According to r2SCAN, Cs1 S3 Ta1 (P6$_3$mc) has a highest hole effective mass in any crystal direction of 1.44 m_0, a vertical energy spacing from the valence band edge to the next band below of 0.66 eV, a minimum CB to CB+1 separation ΔE$_{min}$ around the CBM of 1.26 eV, a smallest separation ΔE$_{min}$ to the next band for near-edge hole states of 0.49 eV, a splitting between the spin-up and spin-down conduction band minima of 0.00 eV and a depth of the highest opposite-spin valence state below the valence band maximum of 0.00 eV.
According to r2SCAN, Pd1 Se4 Zr2 (Pm) has a highest hole effective mass in any crystal direction of 2.11 m_0, a m*$_{DOS}$,h of 0.66 m_0, a vertical energy spacing from the valence band edge to the next band below of 0.18 eV and a smallest separation ΔE$_{min}$ to the next band for near-edge hole states of 0.17 eV.
At the r2SCAN+rVV10 level, In2 Se2 Te3 (Cmc2$_1$) shows a highest hole effective mass in any crystal direction of 4.10 m_0, a vertical energy spacing from the valence band edge to the next band below of 0.59 eV, a minimum CB to CB+1 separation ΔE$_{min}$ around the CBM of 0.08 eV, a smallest separation ΔE$_{min}$ to the next band for near-edge hole states of 0.13 eV and a hole effective mass averaged in the layer plane of 0.37 m_0.
At the r2SCAN+rVV10 level, As4 Cu1 In1 Si2 (I$\bar{4}$) shows a highest hole effective mass in any crystal direction of 0.47 m_0, a vertical energy spacing from the valence band edge to the next band below of 0.14 eV, a minimum CB to CB+1 separation ΔE$_{min}$ around the CBM of 0.13 eV, a smallest separation ΔE$_{min}$ to the next band for near-edge hole states of 0.07 eV, an averaged effective mass of the heavier carrier type (electron or hole) of 0.41 m_0 and an electron–hole directional contrast of 2.1.
According to r2SCAN+rVV10, Sr3Pb4Te7 (R3) has a highest hole effective mass in any crystal direction of 0.68 m_0, a vertical energy spacing from the valence band edge to the next band below of 0.30 eV, a minimum CB to CB+1 separation ΔE$_{min}$ around the CBM of 0.12 eV, a smallest separation ΔE$_{min}$ to the next band for near-edge hole states of 0.07 eV and a conduction-band complexity factor of 5.3.
According to r2SCAN, As1 Ge3 Na3 P2 (R3m) has a highest hole effective mass in any crystal direction of 2.29 m_0, a vertical energy spacing from the valence band edge to the next band below of 1.13 eV and a hole Fermi surface complexity factor of 21.3.
At the r2SCAN+rVV10 level, I1 N1 Th1 (P4/nmm) shows a highest hole effective mass in any crystal direction of 5.90 m_0, a vertical energy spacing from the valence band edge to the next band below of 0.00 eV, a minimum CB to CB+1 separation ΔE$_{min}$ around the CBM of 0.55 eV, a smallest separation ΔE$_{min}$ to the next band for near-edge hole states of 0.00 eV and a limited density-of-states mass m$_{de}$ for electrons of 0.73 m_0.
At the r2SCAN level, Ca1 Cd1 Ge2 N4 (I$\bar{4}$) shows a highest hole effective mass in any crystal direction of 2.24 m_0, a vertical energy spacing from the valence band edge to the next band below of 0.54 eV, a minimum CB to CB+1 separation ΔE$_{min}$ around the CBM of 2.23 eV and a smallest separation ΔE$_{min}$ to the next band for near-edge hole states of 0.26 eV.
At the r2SCAN+rVV10 level, Br2 Cd3 Se2 (P$\bar{4}$m2) shows a highest hole effective mass in any crystal direction of 2.77 m_0, a vertical energy spacing from the valence band edge to the next band below of 0.00 eV, a minimum CB to CB+1 separation ΔE$_{min}$ around the CBM of 1.89 eV, a smallest separation ΔE$_{min}$ to the next band for near-edge hole states of 0.00 eV and an average in-plane electron effective mass of 0.18 m_0.
According to r2SCAN+rVV10, As2 Cd2 Sr1 (P$\bar{3}$m1) has a highest hole effective mass in any crystal direction of 0.64 m_0, a vertical energy spacing from the valence band edge to the next band below of 0.00 eV, a minimum CB to CB+1 separation ΔE$_{min}$ around the CBM of 0.20 eV, a smallest separation ΔE$_{min}$ to the next band for near-edge hole states of 0.00 eV and an averaged effective mass of the heavier carrier type (electron or hole) of 0.36 m_0.
At the r2SCAN+rVV10 level, Cr1 Rb1 Se4 Sn1 (Pm) (remark: or more) shows a highest hole effective mass in any crystal direction of 50 m_0.
At the r2SCAN level, HgCdI4 (P-4m2) shows a highest hole effective mass in any crystal direction of 1.85 m_0, a vertical energy spacing from the valence band edge to the next band below of 0.00 eV, a minimum CB to CB+1 separation ΔE$_{min}$ around the CBM of 1.30 eV, a smallest separation ΔE$_{min}$ to the next band for near-edge hole states of 0.00 eV, a splitting between the spin-up and spin-down conduction band minima of 0.00 eV and a depth of the highest opposite-spin valence state below the valence band maximum of 0.00 eV.